* SnPdRh2 in Fm-3m: r2SCAN formation energy -0.27 eV atom⁻¹